formula  symmetry  functional  result
Al<sub>9</sub>Ni<sub>2</sub>La  I4<sub>1</sub>/amd  r²SCAN  imaginary dielectric function ε<sub>2</sub> (interband only) at 3 eV 17; imaginary dielectric function ε<sub>2</sub> (interband only) at 5 eV 7.1
AlRuSc<sub>2</sub>  P4/mmm  r²SCAN  imaginary dielectric function ε<sub>2</sub> (interband only) at 3 eV 18; imaginary dielectric function ε<sub>2</sub> (interband only) at 5 eV 8.8
Al<sub>2</sub>AuNi<sub>2</sub>  P4/mbm  r²SCAN  imaginary dielectric function ε<sub>2</sub> (interband only) at 0.5 eV 38; imaginary dielectric function ε<sub>2</sub> (interband only) at 0.75 eV 26; imaginary dielectric function ε<sub>2</sub> (interband only) at 1 eV 18; imaginary dielectric function ε<sub>2</sub> (interband only) at 1.25 eV 13; imaginary dielectric function ε<sub>2</sub> (interband only) at 1.5 eV 13; imaginary dielectric function ε<sub>2</sub> (interband only) at 2 eV 25
Rh<sub>3</sub>LaSb  Cmcm  r²SCAN  imaginary dielectric function ε<sub>2</sub> (interband only) at 0.5 eV 50; imaginary dielectric function ε<sub>2</sub> (interband only) at 0.75 eV 52; imaginary dielectric function ε<sub>2</sub> (interband only) at 1 eV 41; imaginary dielectric function ε<sub>2</sub> (interband only) at 1.25 eV 34; imaginary dielectric function ε<sub>2</sub> (interband only) at 1.5 eV 26; imaginary dielectric function ε<sub>2</sub> (interband only) at 2 eV 20
Bi<sub>3</sub>La<sub>8</sub>SbTe<sub>4</sub>  R-3m  r2SCAN+rVV10  imaginary dielectric function ε<sub>2</sub> (interband only) at 3 eV 9.3; imaginary dielectric function ε<sub>2</sub> (interband only) at 5 eV 10
GaTiRu<sub>2</sub>  P4/mmm  r²SCAN  imaginary dielectric function ε<sub>2</sub> (interband only) at 0.5 eV 46; imaginary dielectric function ε<sub>2</sub> (interband only) at 0.75 eV 14; imaginary dielectric function ε<sub>2</sub> (interband only) at 1 eV 4.6; imaginary dielectric function ε<sub>2</sub> (interband only) at 1.25 eV 7.5; imaginary dielectric function ε<sub>2</sub> (interband only) at 1.5 eV 12; imaginary dielectric function ε<sub>2</sub> (interband only) at 2 eV 20
PtRu<sub>3</sub>Y<sub>2</sub>  R-3m  r²SCAN  imaginary dielectric function ε<sub>2</sub> (interband only) at 3 eV 16; imaginary dielectric function ε<sub>2</sub> (interband only) at 5 eV 6.9
LaPdGa4  Cmcm  r²SCAN  imaginary dielectric function ε<sub>2</sub> (interband only) at 3 eV 12; imaginary dielectric function ε<sub>2</sub> (interband only) at 5 eV 7.1
RuFeYP<sub>2</sub>  I-4m2  r²SCAN  imaginary dielectric function ε<sub>2</sub> (interband only) at 0.5 eV 27; imaginary dielectric function ε<sub>2</sub> (interband only) at 0.75 eV 30; imaginary dielectric function ε<sub>2</sub> (interband only) at 1 eV 26; imaginary dielectric function ε<sub>2</sub> (interband only) at 1.25 eV 18; imaginary dielectric function ε<sub>2</sub> (interband only) at 1.5 eV 18; imaginary dielectric function ε<sub>2</sub> (interband only) at 2 eV 16
SrY2Mg3  P4/mmm  r²SCAN  imaginary dielectric function ε<sub>2</sub> (interband only) at 0.5 eV 68; imaginary dielectric function ε<sub>2</sub> (interband only) at 0.75 eV 32; imaginary dielectric function ε<sub>2</sub> (interband only) at 1 eV 20; imaginary dielectric function ε<sub>2</sub> (interband only) at 1.25 eV 19; imaginary dielectric function ε<sub>2</sub> (interband only) at 1.5 eV 17; imaginary dielectric function ε<sub>2</sub> (interband only) at 2 eV 13
Rh<sub>4</sub>Fe<sub>3</sub>Ti  P4/mmm  r²SCAN  imaginary dielectric function ε<sub>2</sub> (interband only) at 3 eV 23; imaginary dielectric function ε<sub>2</sub> (interband only) at 5 eV 6.8
YCaSi<sub>3</sub>  Cmcm  r²SCAN  imaginary dielectric function ε<sub>2</sub> (interband only) at 3 eV 12; imaginary dielectric function ε<sub>2</sub> (interband only) at 5 eV 7.9
CuAgGa  P4/nmm  r²SCAN  imaginary dielectric function ε<sub>2</sub> (interband only) at 3 eV 9.9; imaginary dielectric function ε<sub>2</sub> (interband only) at 5 eV 5.2
YZn3Mn4O12  Im-3  r2SCAN+U  imaginary dielectric function ε<sub>2</sub> (interband only) at 3 eV 3.3; imaginary dielectric function ε<sub>2</sub> (interband only) at 5 eV 5.1
SnPd<sub>2</sub>Y<sub>2</sub>  P4/mbm  r²SCAN  imaginary dielectric function ε<sub>2</sub> (interband only) at 0.5 eV 54; imaginary dielectric function ε<sub>2</sub> (interband only) at 0.75 eV 48; imaginary dielectric function ε<sub>2</sub> (interband only) at 1 eV 35; imaginary dielectric function ε<sub>2</sub> (interband only) at 1.25 eV 20; imaginary dielectric function ε<sub>2</sub> (interband only) at 1.5 eV 16; imaginary dielectric function ε<sub>2</sub> (interband only) at 2 eV 16
CaMg7  P-6m2  r²SCAN  imaginary dielectric function ε<sub>2</sub> (interband only) at 0.5 eV 264; imaginary dielectric function ε<sub>2</sub> (interband only) at 0.75 eV 92; imaginary dielectric function ε<sub>2</sub> (interband only) at 1 eV 45; imaginary dielectric function ε<sub>2</sub> (interband only) at 1.25 eV 28; imaginary dielectric function ε<sub>2</sub> (interband only) at 1.5 eV 16; imaginary dielectric function ε<sub>2</sub> (interband only) at 2 eV 6.4
Ga<sub>4</sub>InAg<sub>3</sub>Ba<sub>2</sub>  P-4m2  r²SCAN  imaginary dielectric function ε<sub>2</sub> (interband only) at 0.5 eV 77; imaginary dielectric function ε<sub>2</sub> (interband only) at 0.75 eV 43; imaginary dielectric function ε<sub>2</sub> (interband only) at 1 eV 32; imaginary dielectric function ε<sub>2</sub> (interband only) at 1.25 eV 26; imaginary dielectric function ε<sub>2</sub> (interband only) at 1.5 eV 20; imaginary dielectric function ε<sub>2</sub> (interband only) at 2 eV 14
ZnAg<sub>7</sub>Mg<sub>2</sub>Sb<sub>2</sub>  Cmmm  r²SCAN  imaginary dielectric function ε<sub>2</sub> (interband only) at 0.5 eV 60; imaginary dielectric function ε<sub>2</sub> (interband only) at 0.75 eV 45; imaginary dielectric function ε<sub>2</sub> (interband only) at 1 eV 37; imaginary dielectric function ε<sub>2</sub> (interband only) at 1.25 eV 29; imaginary dielectric function ε<sub>2</sub> (interband only) at 1.5 eV 26; imaginary dielectric function ε<sub>2</sub> (interband only) at 2 eV 17
Na2Pd6P  Fm-3m  r²SCAN  imaginary dielectric function ε<sub>2</sub> (interband only) at 3 eV 12; imaginary dielectric function ε<sub>2</sub> (interband only) at 5 eV 6.1
GaAuPd<sub>2</sub>Sc<sub>4</sub>  R-3m  r²SCAN  imaginary dielectric function ε<sub>2</sub> (interband only) at 3 eV 6.7; imaginary dielectric function ε<sub>2</sub> (interband only) at 5 eV 12
Y3NiIn3Si2  P-62m  r²SCAN  imaginary dielectric function ε<sub>2</sub> (interband only) at 3 eV 20; imaginary dielectric function ε<sub>2</sub> (interband only) at 5 eV 7.2
Zn<sub>9</sub>Au<sub>3</sub>Y  C2/m  r²SCAN  imaginary dielectric function ε<sub>2</sub> (interband only) at 3 eV 13; imaginary dielectric function ε<sub>2</sub> (interband only) at 5 eV 5.6
Ba6ON2F3  C2/m  r²SCAN  imaginary dielectric function ε<sub>2</sub> (interband only) at 0.5 eV 0.32; imaginary dielectric function ε<sub>2</sub> (interband only) at 0.75 eV 0.08; imaginary dielectric function ε<sub>2</sub> (interband only) at 1 eV 0.04; imaginary dielectric function ε<sub>2</sub> (interband only) at 1.25 eV 0.04; imaginary dielectric function ε<sub>2</sub> (interband only) at 1.5 eV 0.14; imaginary dielectric function ε<sub>2</sub> (interband only) at 2 eV 0.74
Tl<sub>5</sub>Tb<sub>3</sub>  Cmcm  r²SCAN  imaginary dielectric function ε<sub>2</sub> (interband only) at 3 eV 14; imaginary dielectric function ε<sub>2</sub> (interband only) at 5 eV 7.1